First-principles data

Formula & Space group & Functional & DOS within ~0.2 eV of E_F [states/eV per atom] \\
\hline
rhombohedral CuGaW2O6 & No. 146 & rev-vdW-DF2 & 0.523 \\